Simulation summary

Pca2_1 ZrO2:Si with 3.12% Si on the cation sublattice and 1.56% uncompensated O vacancies on the O sublattice (stress-free, one quasi-random Zr31SiO63 cell, uniform polarization reversal with the polar and spacer layers swapping roles) was studied in r2SCAN+rVV10 (remark: not checked against measurements), where its energy barrier to polarisation reversal, ΔE_b equals 38.2 meV per formula unit, its end-point energy difference of the switching path (final minus initial) at fixed dopant arrangement equals 27.9 meV per formula unit and its P_sp (half the switching charge along c) equals 48.5 μC cm⁻².
wurtzite-type GaN with lutetium substituted on 8.33% of the cation sites ((0001) film at -3% biaxial strain, one quasi-random Ga44Lu4N48 cell, lowest unconstrained path found for polarization reversal in 48 formula units) was studied in r2SCAN+rVV10 (remark: not checked against measurements), where its energy barrier to polarisation reversal, ΔE_b equals 117.9 meV per formula unit.
wurtzite-type AlN with dysprosium substituted on 16.7% of the cation sites (stress-free, one quasi-random Al40Dy8N48 cell, lowest unconstrained path found for polarization reversal in 48 formula units) was studied in DFT-LDA (remark: not checked against measurements), where its energy barrier to polarisation reversal, ΔE_b equals 66.3 meV per formula unit.
w-Al0.67Sc0.33N:(Mg,O) with Mg substituting 8.33% of cations and O substituting 8.33% of anions (stress-free, one quasi-random Al28Sc16Mg4N44O4 cell, uniform polarization reversal through the layered hexagonal structure) was studied in DFT-LDA (remark: not checked against measurements), where its energy barrier to polarisation reversal, ΔE_b equals 45.0 meV per formula unit and its end-point energy difference of the switching path (final minus initial) at fixed dopant arrangement equals 16.2 meV per formula unit.